First-principles data

Q: What does r²SCAN on HSE06 geometries give for a pair made of an Al atom occupying a Ti lattice site and a missing O atom in antiferrodistortive SrTiO₃ (charge +2, spin 1/2, on the O site with 4 Sr and 2 Ti at a mean 2.49 Å, about C1 symmetry, nucleus: Ti with 6 O at 1.83 to 2.28 Å, 2.28 Å from the atom with the most spin, mean of 2 alike) (remark: some of the distortion may be the host's own; in a test radical the isotropic part was over 25% off the all-electron value)?
A: The isotropic ⁴⁷Ti hyperfine coupling a is 1.28 MHz and the axial ⁴⁷Ti hyperfine coupling b (A∥ = a + 2b) is -0.24 MHz.